DFT results

Ca₃InSn₂ [P4/mmm], 119Sn Mössbauer parameters by r2SCAN => tin isomer shift referenced to SnO₂ or CaSnO₃ 2.29 mm/s, QS(Sn) 0.54 mm/s, EFG tensor eigenvalue V_zz for Sn -6.55 ×10²¹ V/m², EFG asymmetry parameter η at the Sn site 0.00
C₆H₁₆O₄SSn [P1̄], 119Sn Mössbauer parameters by r2SCAN+rVV10 => tin isomer shift referenced to SnO₂ or CaSnO₃ 1.36 mm/s, QS(Sn) 4.43 mm/s, EFG tensor eigenvalue V_zz for Sn -53.2 ×10²¹ V/m², EFG asymmetry parameter η at the Sn site 0.16
LiMn2SnO6 [P1], 119Sn Mössbauer spectrum by r2SCAN => tin isomer shift referenced to SnO₂ or CaSnO₃ 0.29 mm/s, QS(Sn) -0.65 mm/s, EFG tensor eigenvalue V_zz for Sn 7.81 ×10²¹ V/m², EFG asymmetry parameter η at the Sn site 0.18
RbSn₂VBr₈ [P1̄], 119Sn Mössbauer parameters by r2SCAN+rVV10 => tin isomer shift referenced to SnO₂ or CaSnO₃ 3.92 mm/s, QS(Sn) 0.68 mm/s, EFG tensor eigenvalue V_zz for Sn -8.14 ×10²¹ V/m², EFG asymmetry parameter η at the Sn site 0.21